DFT results

Crystal, System, Theory, Remark, Result
the transition state of the gas-phase reaction Si(CH3)3(N(CH3)2) + Si(OH)2(OSiH3)2 → Si(CH3)3(OSi(OH)(OSiH3)2) + HN(CH3)2, singlet path; second reactant: a molecular model of a geminal silanol; surface modeled: silica, ωB97X-D3(BJ), -, length of the developing hydrogen–nitrogen bond 1.04 Å; Mayer bond index for the forming H-N bond 0.84
the gas-phase addition RuO4 + N2H4 → RuO3(NH2NH)(OH), -, ωB97X-D3(BJ), "a species has a lower, rearranged form", "H···N separation in the product after cleavage of this bond 3.35 Å; Mayer bond order of the broken H-N bond in the product 0.00; r_Ru–N (new bond, product geometry) 2.20 Å; Mayer's bond order for the new ruthenium-nitrogen bond in the reaction product 0.81; r_H–O (new bond, product geometry) 0.98 Å; Mayer's bond order for the new hydrogen-oxygen bond in the reaction product 0.92"